[r2SCAN+rVV10] InHf₂Te₄ (P2/m): states at Fermi level with spin-orbit coupling = 0.38 per eV per atom